Calculations on Sn substituting for Ga (site 2 of 4) in Ga6P5N (Cm) (1 in 18) with PBEsol yield an energy of substitution of 0.89 eV.
With PBEsol, we obtain for Cu replacing Cd (Cu_Cd) in Zn₃CdSe₄ (P-43m, no. 215) (substituted fraction x = 1/4) (remark: doubtful: it includes the strain energy of another functional's geometry) an energy of substitution of 1.16 eV.
Calculations on O replacing N (O_N) (next to 3 Al and 3 Y) in YInAlN₃ (P3m1, no. 156) (substituted fraction x = 1/12) with MACE-MPA-0 (machine-learned potential) yield an energy of substitution of -2.90 eV.
With LDA, we obtain for O substituting for N in La2NP (R-3m) (under +1% of biaxial strain in the (0001) plane ({111} on the underlying cubic axes), 1 in 7) (remark: doubtful: it includes the strain energy of another functional's geometry) an energy of substitution of -3.56 eV.
With LAK, we obtain for substitutional Bi (Bi_Ge) in simple cubic Ge (substituted fraction x = 1/32) (remark: doubtful: it includes the strain energy of another functional's geometry) an energy of substitution of 0.85 eV.
Calculations on Se replacing N (Se_N) (site 4 of 8) in Si₃Ge₃N₈ (Cc, no. 9) (substituted fraction x = 1/16) with PBEsol yield an energy of substitution of 5.73 eV.
With PBE, we obtain for Zn replacing Co (Zn_Co) (site 3 of 3) in Fe₉Co₇ (Pm-3m, no. 221) (substituted fraction x = 1/14) an energy of substitution of 0.47 eV.
With SevenNet-l3i5 (machine-learned potential), we obtain for Cl replacing N (Cl_N) in rock-salt TiN (substituted fraction x = 1/16) an energy of substitution of 3.63 eV.